With GGA-PBE, we obtain for Ga$_{4}$N$_{2}$PAs (space group P3m1, No. 156) a lattice constant a of 3.597 Å, a lattice constant c of 11.92 Å, a density of 5.133 g/cm³, a mean distance to the nearest neighbour of 2.129 Å, a shortest distance from N to its first shell of neighbours of 1.971 Å and a longest distance from N to its first shell of neighbours of 2.144 Å.
Calculations on Sn$_{2}$GeC (space group Pmm2, No. 25) with GGA-PBEsol (remark: doubtful) yield a lattice constant a of 3.317 Å and a lattice constant b of 4.248 Å.